Formula  Symmetry  Theory  Remark  Magnetic moment [μB per atom]
titanium iridium platinum germanide Ti8IrPt7Ge8  #216  r2SCAN  -  0.00
zinc iridium sulfide ZnIr2S4  #62  r2SCAN  -  0.00
Si3C5  I-42m  r2SCAN  -  0.00
Ba4Cu3F4NaS4  #111  HSE06  -  0.00
Ba3Si4Te  #62  r2SCAN  -  0.00
intermetallic PdAl3  #194  PBEsol  -  0.00
magnesium titanium osmium oxide Mg16Ti15OsO48  #146  r2SCAN  the magnetic order is undecided  0.03
Li2NiO3  Fddd  r²SCAN+U  -  0.00
B3NPbScYZr  #187  PBEsol  -  0.00
CuGe2Ni7Si2  #189  r2SCAN  -  0.00
MgCoNi12Si11  Pmm2  r2SCAN  the magnetic order is undecided  0.03
iron arsenide Fe5As4  #87  r2SCAN  -  1.26
Cs2CuLiMg2Te4  #21  r²SCAN+rVV10  -  0.00
copper nickel aluminum bromide CuNiAlBr6  #146  r2SCAN  the magnetic order is undecided  0.22
Cu2ITe  #160  rev-vdW-DF2  -  0.00
manganese gallium oxide MnGaO3  #2  HSE06  -  0.00